Simulation summary

| Formula | Symmetry | Method | Result |
|---|---|---|---|
| Cu2HgO4 | P-1 | r²SCAN+rVV10 | B_0 65 GPa |
| Cd31MoO16Te16 | C2 | DFT-r2SCAN | D_calc 6.41 g/cc; formation energy ΔE_cp relative to the most competing phases 174 meV/atom; energy of cohesion 2.65 eV atom⁻¹; DOS at the Fermi level 0.04 per eV per atom |
| HfZr4N6 | C2/m | DFT-r2SCAN | magnetic moment 0.00 μB per atom |
| (321)-oriented LaMg8Al4 surface | I4/mmm | DFT-r2SCAN | surface energy per unit area 0.89 J m⁻² |